First-principles data

## Ru solute atom at the [001] symmetric tilt Σ5 (210) grain boundary in face-centred cubic Ir, X_Ir substitutional at the GB, distance to GB plane 3.7 Å, one X atom per 0.83 nm²
DFT (r2SCAN) results
remark: this method missed its lab check
segregation energy from a substitutional site in bulk Ir (negative if bound): 0.02 eV